We ran r²SCAN on RuAl (CsCl prototype), Σ5 (310)[001] symmetric tilt GB, W on Al site (areal solute density 1/0.84 nm⁻²) (remark: not checked against measurements) and found that its solute segregation energy to the energetically preferred site from a substitutional site in bulk RuAl (negative if bound) is 0.47 eV.